## Hf<sub>2</sub>Lu<sub>2</sub>O<sub>5</sub>Se<sub>2</sub> (I4/mmm, #139)
DFT (PBEsol) results
harmonic average of the effective mass of holes over crystal directions: 0.464 mₑ
modulus of rigidity (Hill average): 54.60 GPa
E<sub>VRH</sub>: 143.9 GPa
C<sub>11</sub>: 232.2 GPa
C<sub>12</sub>: 67.44 GPa

## Ta<sub>2</sub>AlLaO<sub>8</sub> (P2/m, #10)
DFT (PBEsol) results
E<sub>form</sub>: -2.96 eV per atom

## SnAuCu (P4/nmm, #129)
BEEF-vdW results
E<sub>form</sub>: 0.03 eV per atom

## Cr<sub>7</sub>Mo (I4/mmm, #139), (001) plane strained biaxially by +2%
DFT (r2SCAN) results
unit-cell parameter a: 4.149 Å
c lattice constant: 11.39 Å
theoretical density: 7.785 g/cm^3
average nearest-neighbor distance: 2.501 Å
smallest first-neighbour distance of molybdenum: 2.535 Å
maximum first-shell bond length around molybdenum: 2.535 Å